Simulation summary

compound; space group; system; functional; remark; result
rutile TiO2; P42/mnm; Al on Ti's site next to a vacancy of O, charge 0, spin 1/2, about C1 symmetry, nucleus: Ti with 6 O at 1.99 to 2.08 Å, with the most spin; DD-PBE0 on HSE06 geometries; "hardly checked against measurements for such a metal; much of the isotropic part may be the PAW potential's error; the orbital term is left out, and may be large"; isotropic ⁴⁷Ti hyperfine coupling a 24.1 MHz
amorphous indium gallium zinc oxide with an atomic ratio of In:Ga:Zn = 1:1:2; -; "O atom (neighbours Zn at 1.95 Å (which has 4 O), In at 2.16 Å (5 O), In at 2.17 Å (5 O); 3.26 Å from the defect) at an O vacancy holding one H (charge 0; as H on metal; the missing O was bonded to 1 In, 1 Ga and 2 Zn; nearest metals In at 2.0 Å, In at 2.0 Å, Zn at 2.1 Å, Ga at 2.6 Å and Zn at 3.3 Å)"; LAK on r2SCAN geometries; "not checked against measurements; a learned potential made the glass; it may ionize in a larger cell; this form is never the stable one in HSE06"; "isotropic ¹⁷O hyperfine coupling -80.0 MHz; principal ¹⁷O hyperfine value (smallest in size) -72.0 MHz; principal ¹⁷O hyperfine value (middle in size) -72.0 MHz; principal ¹⁷O hyperfine value (largest in size) -96.0 MHz"
H loss from BH₂N(C(CH₃)(NCH₃))(CH₃)* to give BHN(C(CH₃)(NCH₃))(CH₃)* + H* on the Ni(111) facet; -; -; r2SCAN+rVV10//rev-vdW-DF2; not checked against measurements; reaction energy (each species adsorbed separately) 0.07 eV
gaseous InMe(NMe2); -; name: (dimethylamido)(methyl)indium; ωB97M-V//ωB97X-D3(BJ); -; "In 5s share of the extra electron's orbital in the relaxed anion 35 %; In 5p share of the extra electron's orbital in the relaxed anion 32 %; C 2p share of the extra electron's orbital in the relaxed anion 19 %; share of the extra electron's orbital in the relaxed anion that lies outside the free atoms' occupied shells 5 %; root-mean-square radius of the extra electron's orbital in the relaxed anion 2.2 Å"